DFT results

When the (010) surface of SrFeO2Cl (space group C2/m) (7.8 Å film) is calculated with DFT-r2SCAN (remark: not the ground state), the γ_surf is 0.60 J/m2.
We ran DFT-r2SCAN on the (100) surface of Ca₂LaAu₂ (space group P4/mbm) (t_film = 11.8 Å) and found that its γ_surf is 0.85 J/m2.
We ran DFT-PBEsol on the (110) surface of Cu₂HgSnS₄ (space group Pmn2₁) (t_film = 10.1 Å) and found that its γ_surf is 0.26 J/m2.
We ran DFT-r2SCAN on the (001) surface of Ag8In (space group I4/mmm) (4.1 Å film) and found that its γ_surf is 0.97 J/m2.
When the (001) surface of Ti₆CN₃ (space group P2₁/m) (t_film = 8.3 Å) is calculated with SCAN+rVV10 (remark: doubtful: it includes the strain energy of another functional's geometry), the γ_surf is 2.93 J/m2.
We ran PET-MAD-S 1.6 (machine-learned potential) on the (311) surface of PtCu3 (space group Pm-3m) (6.6 Å film) and found that its γ_surf is 2.01 J/m2.
We ran HSEsol+SOC on the (101) surface of AuCu (space group I4₁/amd) (t_film = 10.3 Å) (remark: doubtful: it includes the strain energy of another functional's geometry) and found that its γ_surf is 1.66 J/m2.
When the (100) surface of AgAl (space group P4/nmm) (t_film = 7.1 Å) is calculated with EAM (force field), the γ_surf is 1.07 J/m2.
We ran r2SCAN+SOC on the (11-20) surface of V4InC2As (space group P-6m2) (7.6 Å film) (remark: doubtful: it includes the strain energy of another functional's geometry) and found that its γ_surf is 2.33 J/m2.
When the (001) surface of Ta₅WMo₆ (space group Immm) (t_film = 6.8 Å) is calculated with HISS (remark: doubtful: it includes the strain energy of another functional's geometry), the γ_surf is 3.38 J/m2.
When the (100) surface of WCo2Pt (space group I-4m2) (3.7 Å film) is calculated with DFT-PBEsol, the γ_surf is 3.03 J/m2.
We ran DFT-HSE06 on the (010) surface of ordered In₀.₂Al₀.₈P₀.₂As₀.₈ (space group Cm) (t_film = 8.1 Å) and found that its γ_surf is 0.75 J/m2.
When the (010) surface of La2Co2Ge2N (space group C2/m) (7.9 Å film) is calculated with DFT-HSE06 (remark: doubtful: it includes the strain energy of another functional's geometry), the γ_surf is 1.38 J/m2.
When the (110) surface of D03 V₃Al (t_film = 6.4 Å) is calculated with vdW-DF-C09 (remark: doubtful: it includes the strain energy of another functional's geometry), the γ_surf is 2.78 J/m2.
When the (111) surface of Cu2P (space group Fm-3m) (12.5 Å film) is calculated with DFT-PBEsol, the γ_surf is 0.83 J/m2.
When the (10-11) surface of Al₄HfZr₂C₆ (space group R-3m) (t_film = 8.6 Å) is calculated with DFT-PBEsol, the γ_surf is 2.81 J/m2.
When the (10-11) surface of SrSn2Ge2 (space group P-3m1) (10.6 Å film) is calculated with DFT-HSE06 (remark: doubtful: it includes the strain energy of another functional's geometry), the γ_surf is 0.44 J/m2.
When the (100) surface of Rh₂AgSn₂ (space group P4/mbm) (t_film = 11.3 Å) is calculated with DFT-HSE06 (remark: doubtful: it includes the strain energy of another functional's geometry), the γ_surf is 1.62 J/m2.
We ran DFT (LDA) on the (001) surface of Zr4CuSe4S4 (space group F-43m) (15.6 Å film) (remark: doubtful: it includes the strain energy of another functional's geometry) and found that its γ_surf is 0.56 J/m2.
We ran r2SCAN+rVV10 on the (001) surface of NiSbTe (space group P2₁3) (t_film = 9.4 Å) and found that its γ_surf is 0.65 J/m2.
When the (010) surface of YCuO₃ (space group Pbcm) (t_film = 18.2 Å) is calculated with DFT-PBEsol, the γ_surf is 1.13 J/m2.
When the (10-10) surface of scandium monosulfide (space group P6₃/mmc) (t_film = 6.1 Å) is calculated with DFT-PBEsol, the γ_surf is 0.99 J/m2.
When the (11-20) surface of Ni2AgAl3 (space group P3m1) (5.6 Å film) is calculated with DFT-r2SCAN, the γ_surf is 1.44 J/m2.
When the (010) surface of CuIn₃ (space group P2₁/m) (t_film = 7.9 Å) is calculated with BEEF-vdW (remark: doubtful: it includes the strain energy of another functional's geometry), the γ_surf is 0.58 J/m2.
When the (010) surface of MgCdHgTe₃ (space group Cm) (t_film = 6.9 Å) is calculated with DFT (LDA) (remark: doubtful: it includes the strain energy of another functional's geometry), the γ_surf is 0.41 J/m2.
When the (11-20) surface of ordered Cd₀.₅Hg₀.₅S (space group R3m) (t_film = 4.1 Å) is calculated with DFT-r2SCAN, the γ_surf is 0.29 J/m2.
We ran DFT-r2SCAN on the (100) surface of Li₅CuO₄ (space group C2/m) (t_film = 6.7 Å) and found that its γ_surf is 1.62 J/m2.
We ran r2SCAN+SOC on the (100) surface of Cu₅Ge (space group C2/m) (t_film = 15.3 Å) (remark: doubtful: it includes the strain energy of another functional's geometry) and found that its γ_surf is 1.51 J/m2.
When the (100) surface of Fe₅Ga (space group Cmmm) (t_film = 3.9 Å) is calculated with r2SCAN+SOC, the γ_surf is 2.16 J/m2.
We ran PET-MAD-S 1.6 (machine-learned potential) on the (101) surface of Sr₃Au₂Sn (space group P4/mmm) (t_film = 7.2 Å) and found that its γ_surf is 0.77 J/m2.
We ran DFT-r2SCAN on the (10-10) surface of Sr₆AlSb₂ (space group P-62m) (t_film = 7.5 Å) (remark: doubtful: it includes the strain energy of another functional's geometry) and found that its γ_surf is 0.43 J/m2.
When the (100) surface of CoPt₄Cu₅ (space group P-1) (t_film = 8.5 Å) is calculated with DFT-PBEsol, the γ_surf is 2.13 J/m2.